Computed values

| compound | space group | method | result |
|---|---|---|---|
| rhombohedral La4Te3 | R-3m | r2SCAN | density ρ 6.104 g/cc; average nearest-neighbor distance 3.223 angstrom; cell length a 4.454 angstrom; cell parameter along the c axis 44.58 angstrom; first-shell ⟨d⟩ at the La site 3.231 angstrom |
| rhombohedral Ta2NbMo3 | R-3m | r2SCAN | density ρ 11.85 g/cc; average nearest-neighbor distance 2.780 angstrom; cell length a 5.244 angstrom; cell parameter along the c axis 13.10 angstrom; average distance from the Ta site to its 16 nearest neighbors 3.130 angstrom |
| Hf2TiS4Se2 | Cm | rev-vdW-DF2 | density ρ 5.809 g/cc; average nearest-neighbor distance 2.510 angstrom; cell length a 18.61 angstrom; unit-cell parameter b 3.587 angstrom; cell parameter along the c axis 5.918 angstrom; conventional unit-cell parameter β 90.11 ° |
| HfMnSe4 | C2/m | r²SCAN+rVV10 | density ρ 6.531 g/cc; average nearest-neighbor distance 2.548 angstrom; cell length a 13.61 angstrom; unit-cell parameter b 3.666 angstrom; cell parameter along the c axis 6.262 angstrom; conventional unit-cell parameter β 116.6 ° |